Computed values

amorphous InGaZnO4 of low density (4.75 g/cm³), Ga atom (bonded to 4 O at 1.85 to 1.88 Å) (the lower in coupling of 2 such), defect-free, quenched sample 6; r²SCAN with semicore states (remark: such values missed their lab check; a learned potential made the glass); ⁷¹Ga quadrupole coupling C_Q (eQV_zz/h) 11.1 MHz